First-principles data

PBEsol+U predicts that KRbMn2F6 in Fm-3m (remark: not the ground state; doubtful: it includes the strain energy of another functional's geometry) has an energy of mixing from RbMnF3 and KMnF3 in the Pm-3m structure of 0.681 meV/atom.